Computed values

With HSE06, we obtain for Rb2Sc2Bi2Te (I4/mmm, No. 139) (remark: doubtful: it includes the strain energy of another functional's geometry) a formation energy of -0.74 eV per atom.

Calculations on ordered AgAl0.5Ga0.5S0.5Te1.5 (P1, No. 1) with PBEsol yield a mean electron effective mass of 0.10 electron masses.